Compound; Space group; System; Method; Remark; E_f [eV/atom]
La3Zr3Pd8; R3; -; HSE06 hybrid DFT; -; -0.84
CdLi2GeS3Te; #8; -; r2SCAN meta-GGA; -; -0.89
NbBiFe2O6; #146; -; r²SCAN+rVV10; -; -1.88
Al2Co2RuFeTi2; #115; -; DFT (PBEsol); -; -0.67
Nb2Zr2B3; #12; -; r2SCAN meta-GGA; -; -0.47
PdYSi; #194; -; DFT (PBEsol); -; -0.99
Ag4SbBi; #216; -; DFT (PBEsol); -; 0.07
Sr4MgSe5; I4/mmm; -; OFR2; doubtful: it includes the strain energy of another functional's geometry; -1.96
Hf2PtNiGe2; R3m; -; MACE-MPA-0 (machine-learned potential); -; -0.83
Pt3Ti2S5Se5; #156; -; r²SCAN+D3(BJ); -; -0.84
Zn2Pb4MgTe7; #44; -; DFT (PBEsol); -; -0.24
CsVCl6; C2/m; -; LDA+SOC; doubtful: it relaxed to a cell whose proportions differ from the given one's by over 8%; -1.48
CuAgPdSe4; #74; -; MACE-MPA-0 (machine-learned potential); doubtful: it relaxed to a cell whose proportions differ from the given one's by over 8%; -0.13
Fe14MnSi; #65; -; r2SCAN meta-GGA; doubtful: it includes the strain energy of another functional's geometry; 0.01
MgCd4Sr; #123; -; r2SCAN meta-GGA; -; -0.16
PbCu2Te3; #44; -; DFT (PBEsol); -; -0.04
MgAg5; C2/m; -; r2SCAN meta-GGA; -; -0.08
AlNaSe2; #140; -; DFT (PBEsol); -; -1.01
SrMnAlIn2; P4/mmm; -; HSE06 hybrid DFT; "not the ground state; doubtful: it includes the strain energy of another functional's geometry"; 0.25
GaAsS4; #82; -; DFT-LDA; -; -0.33
Zn2Mg2HgSeTe4; #8; -; DFT (PBEsol); -; -0.54
Sn2AgLaMg; #119; -; DFT (PBEsol); -; -0.49
Ni5Pd; P4/mmm; spins ferromagnetic; DFT (PBEsol); -; 0.04
Co3Ni3RuTi; #38; -; MACE-MPA-0 (machine-learned potential); -; 0.01
Cd2SiO4; #55; -; r²SCAN+rVV10; doubtful: it includes the strain energy of another functional's geometry; -1.95
In3Pt2Y3; #189; -; GAM; doubtful: it includes the strain energy of another functional's geometry; -0.61
SrGeN2O8; #12; -; MACE-MPA-0 (machine-learned potential); -; -0.93
Hf2OF5; #71; -; DFT (PBEsol); -; -3.51
C6H9BrN2S2; #15; -; rVV10; -; -0.11
GaAgClBr3; #1; -; PET-OMAD-S (machine-learned potential); -; -0.82
PdLa4O7; #12; -; DFT (PBEsol); -; -3.05
LaPdAl; P-6m2; -; RPA@r²SCAN; -; -0.71